Simulation summary

r²SCAN run on InGaZnO4 [P2/m], Mg on Zn's site next to Si on Ga's site, Ga and Zn ordered in rows, charge +1, atom: Si with 4 O at 1.63 to 1.68 Å, part of the defect finished: Bader charge of Si (ground state) = 3.20 e
r²SCAN+rVV10 run on atomic H adsorbed on dried amorphous SiO2, with strained, exposed Si and 1.4 free OH per nm², coverage 0.69 per nm² (remark: one small patch, and a learned potential made the glass; the surface is metastable, as it has a lower form; a bond of the surface opens) finished: shortest bond from adsorbate H to surface O = 0.96 Å
PBEsol run on hcp cobalt metal [P63/mmc], substitutional rhodium dopant (Rh_Co) (remark: the same calculation in RPBE missed its lab check) finished: lowest principal value of the elastic dipole (positive if it expands the crystal) = 6.3 eV, middle principal value of the elastic dipole (positive if it expands the crystal) = 6.6 eV, highest principal value of the elastic dipole (positive if it expands the crystal) = 6.6 eV
rev-vdW-DF2//r²SCAN+rVV10 run on Ru(0001) (clean surface), reaction Hf(NMe2)4 → C8H23HfN4* + H* (by C-H scission; Hf(NMe2)4 = tetrakis(dimethylamido)hafnium) at a full inhibitor layer of bis(dimethylamino)dimethylsilane (bound by SiMe2(NMe2)2 → SiC6H17N2* + ½ H2; 1.9 per nm²), less one molecule per cell,, 1.57 nm² cell (remark: not checked against measurements; an unconfirmed saddle) finished: transition-state energy (relative to the separated reactants) = -0.27 eV, activation barrier (from the adsorbed state) = 0.74 eV, shift of the transition-state energy by the inhibitor (inhibited less uninhibited surface, each at its best site) = 2.57 eV